DFT results

When TiPbN$_2$ (space group P4/nmm) (-3.6% (100) biaxial strain) is calculated with DFT (PBEsol), the total energy per atom referenced to zero strain is 23.79 meV atom⁻¹ and the average of the two in-plane principal stresses (tension taken as positive) is -8.294 GPa. We ran SevenNet-0 (machine-learned potential) on Sc$_2$H$_3$P$_3$O$_9$ (space group P6$_3$/m) (+3.6% biaxial strain parallel to (0001), zero out-of-plane strain) and found that its total energy per atom referenced to zero strain is 4.711 meV atom⁻¹ and its average of the two in-plane principal stresses (tension taken as positive) is 1.124 GPa. We ran SevenNet-l3i5 (machine-learned potential) on PbS$_2$ (space group I4/mcm) (+1% (100) biaxial strain) and found that its total energy per atom referenced to zero strain is 0.750 meV atom⁻¹ and its average of the two in-plane principal stresses (tension taken as positive) is 0.485 GPa. We ran DFT-LDA on Mo$_2$SSe$_3$ (space group P3m1) (-1.5% (0001) biaxial strain) and found that its total energy per atom referenced to zero strain is 6.886 meV atom⁻¹ and its average of the two in-plane principal stresses (tension taken as positive) is -3.916 GPa. When Se (space group P3$_1$21) (sheared by +3% between the [11$\bar{2}$0] and [1$\bar{1}$00] axes) is calculated with PET-OMat-S+D3(BJ) (machine-learned potential), the total energy per atom referenced to zero strain is 0.829 meV atom⁻¹ and the shear stress is 0.354 GPa. When Ti$_2$ZrGeO$_8$ (space group P2) (uniaxially strained by +3% along [010]) is calculated with rigid-ion Morse (force field), the total energy per atom referenced to zero strain is 7.374 meV atom⁻¹ and the uniaxial tensile stress (negative in compression) is 6.668 GPa. We ran rev-vdW-DF2 on Ge$_2$Bi$_2$Te$_5$ (space group R3m) (+1.5% (0001) biaxial strain) and found that its total energy per atom referenced to zero strain is 2.719 meV atom⁻¹ and its average of the two in-plane principal stresses (tension taken as positive) is 1.014 GPa. When HfTiSi2O8 (space group Pmmm) (-3% biaxial strain in the (010) plane) is calculated with r2SCAN meta-GGA (remark: doubtful), the total energy per atom referenced to zero strain is 41.03 meV atom⁻¹. When TiZrO$_4$ (space group P2/c) (+1% (010) biaxial strain) is calculated with HSE06 hybrid DFT (remark: doubtful: it includes the strain energy of another functional's geometry), the total energy per atom referenced to zero strain is 1.808 meV atom⁻¹. We ran DFT (PBE) on Mg$_2$NaKAs$_2$ (space group P4mm) (-1.5% (100) biaxial strain) and found that its total energy per atom referenced to zero strain is 2.521 meV atom⁻¹ and its average of the two in-plane principal stresses (tension taken as positive) is -1.055 GPa. We ran rev-vdW-DF2 on TiAlGeN (space group P$\bar{6}$m2) (-2% (0001) biaxial strain) and found that its total energy per atom referenced to zero strain is 8.645 meV atom⁻¹ and its average of the two in-plane principal stresses (tension taken as positive) is -4.446 GPa. We ran PET-OMat-S (machine-learned potential) on Ni$_3$Ta (space group Pmmn) (uniaxially strained by -3.6% along [001]) and found that its total energy per atom referenced to zero strain is 13.52 meV atom⁻¹ and its uniaxial tensile stress (negative in compression) is -9.915 GPa.